Relaxed structures from a DFT study of an ordered monolayer of the thiol C11H25NS (R-SH → RS* + ½ H2, R = 11-aminoundecyl) on bare Co(0001)

They can include metastable forms, forms that only their symmetry keeps from distorting, and reference structures, such as a clean host or a free molecule. Many lattices were held, and may come from another functional. Learned potentials proposed many of the starting structures, and made any amorphous part.

A slab (22 C, 28 Co, 48 H, 2 N and 2 S atoms, net moment 45.1 μB), relaxed in rev-vdW-DF2 with the first 14 atoms held:
102
Lattice="-8.6217 -2.1333 0 0 -4.2666 0 0 0 42" pbc="T T F"
Co -6.158 -4.978 1
Co -3.695 -4.978 1
Co -7.39 -2.844 1
Co -4.927 -2.844 1
Co -2.463 -2.844 1
Co 0 -2.844 1
Co -1.232 -0.711 1
Co -7.39 -5.689 3.001
Co -6.158 -3.556 3.001
Co -3.695 -3.555 3.001
Co -1.232 -3.555 3.001
Co -4.927 -1.422 3.001
Co -2.463 -1.422 3.001
Co 0 -1.422 3.001
Co -6.161 -4.976 5.031
Co -3.702 -4.977 5.025
Co -7.39 -2.854 5.025
Co -2.463 -2.858 5.021
Co -4.921 -2.843 5.049
Co -0.016 -2.843 5.03
Co -1.22 -0.709 5.041
Co -7.402 -5.666 6.933
Co -2.45 -1.44 6.926
Co -8.598 -3.567 7.003
Co -3.687 -3.597 7.001
Co -1.262 -3.577 7.013
Co -6.16 -3.542 6.99
Co -4.958 -1.401 6.992
S -4.737 -2.741 8.76
S -0.487 -0.318 8.849
H -2.021 -2.122 9.506
H -6.234 -4.454 9.674
C -5.868 -3.483 10.047
C -1.603 -1.248 10.032
H -6.724 -2.794 10.134
H -2.426 -4.824 10.281
H -8.615 -4.486 10.929
H -4.237 -4.309 11.18
C -5.089 -3.623 11.344
C -0.797 -1.668 11.257
H -4.654 -2.645 11.624
H -0.299 -0.779 11.69
H -2.111 -3.264 11.925
H -6.412 -5.112 12.195
C -1.637 -2.356 12.343
C -5.944 -4.154 12.494
H -2.469 -1.69 12.645
H -6.778 -3.455 12.696
H -8.599 -5.526 13.267
H -4.279 -5.042 13.538
C -0.809 -2.73 13.577
C -5.121 -4.357 13.762
H -0.327 -1.818 13.979
H -4.657 -3.396 14.056
H -2.077 -4.331 14.306
H -6.402 -1.599 14.632
C -1.599 -3.413 14.697
C -5.915 -4.918 14.936
H -2.43 -2.753 15.016
H -6.738 -4.223 15.197
H -8.53 -2.295 15.586
C -0.735 -3.766 15.911
H -4.216 -1.581 15.885
C -5.044 -5.166 16.163
H -0.247 -2.847 16.29
H -4.561 -4.217 16.468
H -1.987 -1.091 16.685
H -6.294 -2.43 17.039
C -1.49 -4.442 17.058
C -5.798 -1.49 17.35
H -2.306 -3.777 17.405
H -6.613 -5.07 17.651
H -8.395 -3.331 17.884
H -4.074 -2.444 18.234
C -0.585 -0.532 18.239
C -4.893 -1.767 18.548
H -0.081 -3.883 18.603
H -4.401 -5.092 18.861
H -1.829 -2.112 19.044
H -6.122 -3.318 19.415
C -1.304 -1.209 19.408
C -5.625 -2.382 19.737
H -2.095 -0.535 19.793
H -6.44 -1.706 20.061
H -8.198 -4.416 20.151
C -0.351 -1.595 20.541
H -3.896 -3.355 20.601
H -8.442 -2.829 20.908
C -4.713 -2.679 20.925
H -4.223 -1.746 21.265
H -1.653 -3.117 21.361
H -5.952 -4.246 21.744
C -1.038 -2.273 21.722
C -5.455 -3.324 22.099
H -1.744 -1.55 22.191
H -6.258 -2.646 22.439
N -0.041 -2.814 22.657
H -8.044 -4.203 22.991
H -3.791 -4.168 22.981
N -4.638 -3.67 23.27
H -0.495 -3.21 23.484
H -4.336 -2.822 23.756

A slab (22 C, 28 Co, 48 H, 2 N and 2 S atoms, net moment 45.2 μB), relaxed in rev-vdW-DF2 with the first 14 atoms held:
102
Lattice="-8.6217 -2.1333 0 0 -4.2666 0 0 0 42" pbc="T T F"
Co -6.158 -4.978 1
Co -3.695 -4.978 1
Co -7.39 -2.844 1
Co -4.927 -2.844 1
Co -2.463 -2.844 1
Co 0 -2.844 1
Co -1.232 -0.711 1
Co -7.39 -5.689 3.001
Co -6.158 -3.556 3.001
Co -3.695 -3.555 3.001
Co -1.232 -3.555 3.001
Co -4.927 -1.422 3.001
Co -2.463 -1.422 3.001
Co 0 -1.422 3.001
Co -8.607 -4.972 5.031
Co -6.149 -4.986 5.035
Co -3.699 -4.973 5.045
Co -4.919 -2.85 5.031
Co -2.462 -2.842 5.026
Co -1.219 -0.714 5.017
Co -7.38 -2.848 5.052
Co -1.224 -3.543 6.936
Co -7.398 -5.677 6.99
Co -6.142 -3.579 6.979
Co -3.648 -3.554 7.001
Co -4.902 -1.456 7
Co -2.447 -1.421 6.966
Co -0.032 -1.419 6.998
S -7.389 -3.001 8.729
S -4.088 -4.722 8.822
H -2.293 -2.089 9.327
H -0.03 -2.555 9.934
C -2.765 -1.247 9.868
H -2 -4.738 10.04
C -7.977 -3.887 10.271
H -6.36 -5.263 10.629
H -8.567 -3.122 10.804
H -4.189 -2.467 10.917
C -6.862 -4.43 11.152
C -3.41 -1.72 11.164
H -6.093 -3.652 11.312
H -3.929 -5.134 11.642
H -1.917 -3.202 11.675
C -2.401 -2.321 12.141
H -8.241 -5.624 12.323
H -1.589 -1.592 12.323
C -7.428 -4.893 12.501
H -7.907 -4.03 13.004
H -5.954 -2.141 12.973
H -3.853 -3.43 13.303
C -6.403 -5.517 13.448
C -3.018 -2.723 13.478
H -5.57 -4.805 13.612
H -1.574 -4.257 13.97
H -3.469 -1.831 13.953
C -2.01 -3.351 14.436
H -1.165 -2.652 14.583
H -7.86 -2.33 14.629
C -7.013 -5.905 14.797
H -7.451 -5.003 15.269
H -5.605 -3.199 15.313
H -3.459 -4.404 15.651
C -2.603 -3.715 15.794
C -6.026 -2.283 15.769
H -5.166 -1.602 15.925
H -3.025 -2.806 16.264
H -1.176 -1.001 16.285
C -1.596 -4.353 16.749
H -0.742 -3.663 16.889
H -7.496 -3.319 16.98
C -6.644 -2.628 17.126
H -7.071 -5.976 17.575
H -5.248 -4.188 17.677
H -3.065 -1.107 17.959
C -2.2 -4.697 18.107
C -5.648 -3.248 18.104
H -4.776 -2.571 18.204
H -2.616 -3.777 18.559
H -0.812 -2.004 18.66
C -1.228 -1.074 19.096
H -0.367 -0.398 19.258
H -7.053 -4.241 19.432
C -6.215 -3.521 19.499
H -6.647 -2.584 19.905
H -4.765 -5.013 20.099
H -2.788 -2.019 20.24
H -4.281 -3.348 20.429
C -1.909 -1.373 20.428
C -5.144 -4.037 20.457
H -2.307 -4.704 20.856
H -0.586 -2.969 21.062
C -1.041 -2.044 21.487
H -0.201 -1.376 21.751
C -5.58 -4.16 21.914
H -6.322 -4.984 22.012
H -6.105 -3.232 22.209
H -3.884 -5.169 22.626
H -2.571 -2.994 22.55
N -1.843 -2.277 22.694
N -4.41 -4.301 22.791
H -1.259 -2.609 23.464
H -4.687 -4.315 23.775

A slab (22 C, 28 Co, 48 H, 2 N and 2 S atoms, net moment 45.1 μB), relaxed in rev-vdW-DF2 with the first 14 atoms held:
102
Lattice="-8.6217 -2.1333 0 0 -4.2666 0 0 0 42" pbc="T T F"
Co -6.158 -4.978 1
Co -3.695 -4.978 1
Co -7.39 -2.844 1
Co -4.927 -2.844 1
Co -2.463 -2.844 1
Co 0 -2.844 1
Co -1.232 -0.711 1
Co -7.39 -5.689 3.001
Co -6.158 -3.556 3.001
Co -3.695 -3.555 3.001
Co -1.232 -3.555 3.001
Co -4.927 -1.422 3.001
Co -2.463 -1.422 3.001
Co 0 -1.422 3.001
Co -8.618 -4.962 5.031
Co -6.159 -4.97 5.035
Co -3.689 -4.978 5.046
Co -4.926 -2.846 5.021
Co -2.472 -2.837 5.022
Co -1.226 -0.711 5.016
Co -7.384 -2.84 5.057
Co -1.237 -3.533 6.93
Co -7.417 -5.653 6.986
Co -6.14 -3.567 6.998
Co -3.695 -3.563 6.981
Co -4.933 -1.432 6.973
Co -2.404 -1.433 7.002
Co -0.016 -1.405 7.015
S -3.579 -4.98 8.716
S -7.345 -2.887 8.726
H -2.146 -3.413 9.875
H -8.5 -4.619 9.977
C -3.071 -3.934 10.177
C -7.92 -3.736 10.289
H -3.867 -3.18 10.289
H -6.145 -4.888 10.685
H -8.595 -3.011 10.777
C -6.75 -4.11 11.189
H -2.102 -1.271 11.237
H -6.09 -3.231 11.325
C -2.885 -4.782 11.423
H -3.813 -1.08 11.629
H -7.93 -5.452 12.423
H -1.644 -3.302 12.406
C -7.236 -4.599 12.559
C -2.513 -3.943 12.65
H -3.341 -3.247 12.885
H -7.83 -3.795 13.039
H -5.558 -1.604 13.066
C -6.109 -5.016 13.506
H -5.376 -4.189 13.589
H -1.326 -1.182 13.644
C -2.183 -4.789 13.88
H -3.028 -1.199 14.103
H -7.348 -1.942 14.825
C -6.599 -5.395 14.904
H -1.041 -3.248 14.879
C -1.852 -3.96 15.122
H -7.132 -4.532 15.353
H -2.727 -3.336 15.391
H -4.954 -2.443 15.396
C -5.471 -1.568 15.838
H -4.71 -5.03 15.897
H -0.571 -1.166 16.057
C -1.441 -0.535 16.33
H -2.254 -1.243 16.579
H -6.712 -2.712 17.196
C -5.939 -1.92 17.25
H -0.242 -3.302 17.322
C -1.089 -3.971 17.564
H -6.436 -5.306 17.703
H -4.307 -3.266 17.708
H -1.936 -3.304 17.813
C -4.8 -2.381 18.16
H -4.025 -1.589 18.2
H -8.55 -3.388 18.537
C -0.738 -0.545 18.792
H -1.609 -1.174 19.063
H -5.996 -3.53 19.553
C -5.24 -2.721 19.584
H -8.049 -5.513 19.739
C -0.32 -3.979 20.004
H -5.751 -1.844 20.028
H -3.574 -4.025 20.056
H -1.114 -3.25 20.242
C -4.073 -3.131 20.481
H -3.31 -2.33 20.489
H -7.862 -3.428 21.019
C -0.025 -0.549 21.248
H -0.92 -1.134 21.533
H -5.237 -4.232 21.934
C -4.474 -3.419 21.925
H -7.312 -5.52 22.154
H -4.965 -2.524 22.349
C -8.215 -6.107 22.443
H -2.863 -4.602 22.475
N -3.287 -3.706 22.737
H -0.381 -3.242 22.685
H -7.191 -3.282 23.516
N -8.008 -2.677 23.633
H -3.519 -3.775 23.73
H -7.841 -2.096 24.457

A slab (11 C, 16 Co, 24 H, 1 N and 1 S atoms, net moment 26.2 μB), relaxed in rev-vdW-DF2 with the first 8 atoms held:
53
Lattice="2.4633 4.2666 0 -4.9267 0 0 0 0 42" pbc="T T F"
Co -2.463 1.422 1
Co 0 1.422 1
Co -1.232 3.555 1
Co 1.232 3.555 1
Co -3.695 0.711 3.001
Co -1.232 0.711 3.001
Co -2.463 2.844 3.001
Co 0 2.844 3.001
Co -2.479 1.421 5.036
Co -0.004 1.426 5.018
Co -1.236 3.557 5.047
Co 1.22 3.551 5.036
Co -1.243 0.711 6.935
Co -3.718 0.741 7.005
Co -2.48 2.841 6.978
Co 0.022 2.825 7.01
S -1.042 3.667 8.731
H -2.027 1.008 9.8
C -2.598 0.144 10.181
H 1.559 3.086 10.172
H -3.392 0.514 10.852
C 0.753 3.387 10.866
H 0.167 2.474 11.082
H -0.596 0.625 11.957
H -1.774 2.755 12.17
C 1.343 3.939 12.166
C -2.62 2.972 12.849
H 0.523 4.193 12.864
H -3.129 2.002 13.011
H -4.056 0.202 14.029
H -0.264 2.337 14.208
C -2.093 3.493 14.185
C -1.128 2.533 14.874
H 1.98 3.7 14.859
H -1.625 1.553 15.011
H -0.126 4.017 16.089
C -0.628 3.039 16.225
H -3.735 1.868 16.259
C 0.327 2.072 16.92
H -1.494 3.237 16.886
H -0.18 1.097 17.056
H 1.357 3.54 18.126
H -2.314 1.355 18.326
C 0.827 2.578 18.272
H -0.034 2.81 18.926
C -3.178 1.589 18.98
H -3.707 0.63 19.136
H -2.102 3.035 20.174
C -2.669 2.089 20.327
H -1.046 0.822 20.452
N -1.884 1.044 20.998
H -3.528 2.343 20.973
H -1.555 1.37 21.909

A slab (11 C, 16 Co, 24 H, 1 N and 1 S atoms, net moment 26 μB), relaxed in rev-vdW-DF2 with the first 8 atoms held:
53
Lattice="-4.9267 0 0 0 -4.2666 0 0 0 42" pbc="T T F"
Co -2.463 -2.844 1
Co 0 -2.844 1
Co -3.695 -0.711 1
Co -1.232 -0.711 1
Co -3.695 -3.555 3.001
Co -1.232 -3.555 3.001
Co -2.463 -1.422 3.001
Co 0 -1.422 3.001
Co 0 -2.852 5.01
Co -3.691 -0.704 5.032
Co -1.235 -0.703 5.035
Co -2.464 -2.846 5.051
Co -0.002 -1.41 6.937
Co -3.737 -3.567 7.003
Co -1.197 -3.557 7.008
Co -2.465 -1.399 6.977
S -2.481 -3.002 8.702
H -1.836 -0.637 10.049
H -4.318 -0.692 10.111
C -2.406 -3.99 10.279
C -3.784 -0.043 10.832
H -4.378 -3.38 10.917
H -1.822 -3.365 10.976
H -3.075 -1.652 12.096
H -0.669 -1.723 12.168
C -3.673 -0.727 12.199
C -0.088 -1.065 12.844
H -3.099 -0.075 12.887
H -0.688 -0.142 12.955
H -4.256 -2.659 14.098
H -1.848 -2.747 14.225
C -4.86 -1.738 14.208
C -1.258 -2.081 14.885
H -4.273 -1.074 14.874
H -1.862 -1.16 15
H -0.476 -3.665 16.134
C -1.083 -2.747 16.249
H -2.996 -3.756 16.277
C -2.401 -3.092 16.936
H -0.492 -2.079 16.907
H -3.004 -2.172 17.057
H -1.626 -0.425 18.166
C -2.218 -3.765 18.295
H -4.149 -0.474 18.345
H -1.608 -3.111 18.949
C -3.529 -4.099 19.003
H -4.115 -3.176 19.171
H -2.717 -1.463 20.157
C -3.319 -0.552 20.34
H -0.303 -1.333 20.43
H -2.719 -4.182 21.014
N -4.53 -0.939 21.065
H -0.031 -0.127 21.517

A slab (11 C, 16 Co, 24 H, 1 N and 1 S atoms, net moment 26.1 μB), relaxed in rev-vdW-DF2 with the first 8 atoms held:
53
Lattice="2.4633 4.2666 0 -4.9267 0 0 0 0 42" pbc="T T F"
Co -2.463 1.422 1
Co 0 1.422 1
Co -1.232 3.555 1
Co 1.232 3.555 1
Co -3.695 0.711 3.001
Co -1.232 0.711 3.001
Co -2.463 2.844 3.001
Co 0 2.844 3.001
Co -2.466 1.425 5.026
Co 0.005 1.428 5.027
Co -1.235 3.557 5.039
Co 1.232 3.551 5.018
Co -1.229 0.712 6.931
Co -3.69 0.739 6.987
Co -2.5 2.819 6.989
Co 0.016 2.846 6.983
S -1.267 3.498 8.667
H -0.034 1.815 9.919
H 1.306 3.904 10.116
C -0.514 2.763 10.209
C 0.464 3.749 10.817
H -2.496 0.465 10.929
H -1.367 2.555 10.877
H -4.582 0.177 12.145
H -3.442 2.295 12.063
C 0.984 3.277 12.175
C -0.517 0.003 12.818
H -1.021 0.984 12.916
H 0.128 3.101 12.855
H -1.978 2.829 14.084
H -3.123 0.714 14.194
C -2.482 3.81 14.185
H 1.575 3.631 14.847
C -3.994 0.53 14.853
H 0.426 1.51 14.96
H -0.537 3.341 16.106
C -3.507 0.053 16.218
H -1.693 1.232 16.25
C -2.562 1.032 16.907
H -1.918 4.128 16.871
H -3.073 2.007 17.029
H 0.906 3.828 18.127
C -2.068 0.536 18.264
H -0.265 1.73 18.289
H -2.934 0.325 18.919
C -1.117 1.504 18.961
H -1.626 2.471 19.137
H 2.36 4.244 20.095
C -0.571 0.963 20.286
H 1.096 2.18 20.311
H -1.406 0.777 20.985
N 0.409 1.807 20.973
H -0.043 2.611 21.415

A slab (11 C, 20 Co, 24 H, 1 N and 1 S atoms, net moment 32.3 μB), relaxed in rev-vdW-DF2 with the first 10 atoms held:
57
Lattice="-6.1583 -2.1333 0 0 -4.2666 0 0 0 42" pbc="T T F"
Co -3.695 -4.978 1
Co -4.927 -2.844 1
Co -2.463 -2.844 1
Co 0 -2.844 1
Co -1.232 -0.711 1
Co -4.927 -5.689 3.001
Co -3.695 -3.555 3.001
Co -1.232 -3.555 3.001
Co -2.463 -1.422 3.001
Co 0 -1.422 3.001
Co -6.15 -4.978 5.03
Co -4.921 -2.838 5.027
Co -2.466 -2.838 5.025
Co -1.235 -0.712 5.028
Co -3.692 -4.977 5.059
Co -1.225 -3.555 6.949
Co -0.008 -1.421 6.949
Co -4.981 -5.711 7.013
Co -3.693 -3.539 6.99
Co -2.403 -1.443 7.013
S -3.654 -4.984 8.649
H -1.79 -2.902 9.899
H -1.2 -4.539 10.218
C -3.346 -4.328 10.361
H -4.117 -3.556 10.525
C -1.939 -3.785 10.552
H -3.544 -5.177 11.037
H -0.099 -2.001 11.684
H -5.706 -5.79 11.979
C -1.696 -3.426 12.021
C -0.29 -2.9 12.303
H -2.44 -2.672 12.348
H -1.88 -4.319 12.65
H -4.59 -3.319 13.493
H -4.086 -4.987 13.802
C -0.073 -2.57 13.78
C -4.821 -4.213 14.105
H -0.809 -1.803 14.095
H -0.297 -3.467 14.39
H -2.947 -2.538 15.309
H -2.488 -4.219 15.605
C -4.622 -3.883 15.583
C -3.201 -3.429 15.916
H -5.34 -3.093 15.882
H -4.875 -4.769 16.197
H -1.264 -1.835 17.104
H -0.856 -3.531 17.399
C -2.986 -3.114 17.397
C -1.543 -2.72 17.709
H -3.67 -2.297 17.703
H -3.272 -3.995 18.004
H -5.767 -3.381 18.938
C -1.295 -2.413 19.182
N -6.031 -4.249 19.415
H -1.981 -1.597 19.5
H -1.558 -3.299 19.788
H -5.854 -4.089 20.41

A slab (11 C, 20 Co, 24 H, 1 N and 1 S atoms, net moment 32.3 μB), relaxed in rev-vdW-DF2 with the first 10 atoms held:
57
Lattice="-6.1583 -2.1333 0 0 -4.2666 0 0 0 42" pbc="T T F"
Co -3.695 -4.978 1
Co -4.927 -2.844 1
Co -2.463 -2.844 1
Co 0 -2.844 1
Co -1.232 -0.711 1
Co -4.927 -5.689 3.001
Co -3.695 -3.555 3.001
Co -1.232 -3.555 3.001
Co -2.463 -1.422 3.001
Co 0 -1.422 3.001
Co -3.693 -4.97 5.03
Co -4.923 -2.845 5.02
Co -0.009 -2.848 5.029
Co -1.239 -0.704 5.04
Co -2.458 -2.839 5.064
Co -4.942 -5.682 6.947
Co -6.132 -3.556 6.945
Co -3.726 -3.552 6.993
Co -1.185 -3.589 7.029
Co -2.484 -1.396 7.007
S -2.447 -2.914 8.705
H -5.273 -3.835 9.599
H -3.044 -4.766 10.121
C -3.214 -3.681 10.225
H -4.835 -2.246 10.235
C -4.683 -3.332 10.392
H -2.613 -3.303 11.068
H -1.131 -1.72 11.237
H -0.628 -4.401 11.824
C -5.199 -3.732 11.776
H -5.07 -4.821 11.923
C -0.503 -1.221 12
H -4.579 -3.248 12.555
H -3.104 -1.668 12.953
C -0.988 -1.573 13.405
H -2.555 -4.352 13.508
H -0.866 -2.66 13.576
C -2.434 -1.173 13.683
H -0.33 -1.082 14.149
H -5.009 -5.881 14.7
C -2.885 -1.509 15.104
H -4.448 -4.284 15.197
H -2.766 -2.596 15.279
C -4.325 -5.366 15.402
H -2.207 -1.018 15.829
H -0.722 -3.599 16.441
C -4.754 -5.658 16.84
H -0.137 -2.002 16.928
H -4.649 -2.475 17.041
C -0.028 -3.083 17.135
H -4.057 -5.157 17.541
H -2.484 -3.235 18.204
C -0.464 -3.353 18.57
N -1.799 -2.779 18.816
H -0.419 -0.178 18.769
H -5.914 -4.996 19.263
H -2.1 -2.985 19.772

A slab (11 C, 20 Co, 24 H, 1 N and 1 S atoms, net moment 32.3 μB), relaxed in rev-vdW-DF2 with the first 10 atoms held:
57
Lattice="-6.1583 -2.1333 0 0 -4.2666 0 0 0 42" pbc="T T F"
Co -3.695 -4.978 1
Co -4.927 -2.844 1
Co -2.463 -2.844 1
Co 0 -2.844 1
Co -1.232 -0.711 1
Co -4.927 -5.689 3.001
Co -3.695 -3.555 3.001
Co -1.232 -3.555 3.001
Co -2.463 -1.422 3.001
Co 0 -1.422 3.001
Co -6.145 -4.976 5.019
Co -4.921 -2.831 5.045
Co -2.46 -2.834 5.035
Co -1.234 -0.709 5.014
Co -3.693 -4.972 5.06
Co -1.206 -3.557 6.944
Co -0.014 -1.42 6.946
Co -4.957 -5.669 7.036
Co -3.682 -3.565 6.991
Co -2.423 -1.417 7.008
S -3.668 -1.937 8.737
H -1.629 -4.157 9.787
H -4.075 -4.316 10.187
C -3.438 -5.207 10.306
H -1.353 -1.476 10.522
C -1.989 -4.839 10.582
H -3.852 -1.578 11.104
H -0.064 -3.02 11.549
C -1.837 -4.189 11.963
H -2.502 -3.305 12.031
H -5.891 -2.511 12.165
C -0.403 -3.771 12.288
H -2.193 -4.892 12.742
H -4.695 -4.074 13.365
C -0.254 -3.215 13.708
H -0.955 -2.367 13.845
H -4.286 -5.721 13.859
C -4.995 -4.89 14.05
H -0.569 -3.986 14.436
H -3.15 -3.104 15.181
C -4.836 -4.426 15.5
H -2.705 -4.764 15.591
H -5.555 -3.607 15.705
C -3.422 -3.955 15.836
H -5.116 -5.25 16.184
H -1.525 -2.254 16.995
H -1.098 -3.938 17.32
C -3.233 -3.552 17.301
C -1.797 -3.132 17.613
H -3.926 -2.724 17.55
H -3.524 -4.399 17.952
H -6.056 -3.729 18.849
C -1.56 -2.801 19.083
N -0.145 -2.474 19.316
H -2.263 -1.995 19.39
H -1.807 -3.685 19.698
H -6.128 -4.459 20.313
